Simulation summary

Formula	Space group	Theory	ΔH_f [eV/atom]
intermetallic MgCuIn	P-62m, no. 189	r2SCAN	-0.1